Computed values

rSCAN run on In2ZnTe2Se2 in Fmm2 (remark: doubtful: it includes the strain energy of another functional's geometry) finished: energy of mixing from ZnIn2Se4 and ZnIn2Te4 in the I-42m structure = 12.93 meV/atom